Calculated properties

crystal	system	theory	surface energy σ [J/m^2]
layered antiperovskite Na4OI2(100) slab	Na4OI2-terminated, with Na4OI2 beneath	DFT-r2SCAN	0.30